When CH3CC adsorbed on Ru(0001) is calculated with rev-vdW-DF2 (remark: this method missed its lab check), the formation energy with CH4(g) and H2(g) as reference states is 2.23 eV.

When CH3CH2O adsorbed on CH2CHCH2-precovered Mo(110) with 2.7 CH2CHCH2 per nm² (1.12 nm² surface supercell) is calculated with optB88-vdW//rev-vdW-DF2 (remark: the same calculation in rev-vdW-DF2 missed its lab check on clean surfaces), the E_form (ref. CH4(g), H2O(g), H2(g)) is -0.04 eV and the adsorption energy penalty vs. the clean surface (positive = weaker binding) is 0.23 eV.

When Cl occupying the oxygen site in underdense a-InGaZnO4 (ρ = 4.75 g cm⁻³) (Fermi level at the conduction band edge, reference states ½Cl2 and ½O2, oxygen site with original nearest neighbors Ga (1.81 Å) and In (2.05, 2.21 Å)) is calculated with DFT-r2SCAN (remark: a learned potential made the glass; not checked against measurements; one site in one model; may include the glass's own relaxation), the defect formation energy E^f[X^q] for q = +1 is 1.29 eV.

We ran r2SCAN+rVV10//rev-vdW-DF2 on CCHCHCCHC adsorbed on Rh(111) (remark: the same calculation in rev-vdW-DF2 missed its lab check; the slab's lower magnetic state isn't used) and found that its formation energy with CH4(g) and H2(g) as reference states is 6.71 eV.

We ran r2SCAN+rVV10//rev-vdW-DF2 on SiH3SiH2 on tetragonal MoSi2(112) with Si termination (remark: the same calculation in rev-vdW-DF2 missed its lab check) and found that its formation energy with SiH4(g) and H2(g) as reference states is -0.96 eV.

When adsorbed SiOC(CF3)(CHC(CF3)(O)) on Ir(211) is calculated with r2SCAN+rVV10//rev-vdW-DF2 (remark: the same calculation in rev-vdW-DF2 missed its lab check), the ΔE_f (references: H2O(g), CH4(g), SiH4(g), HF(g), H2(g)) is 4.89 eV.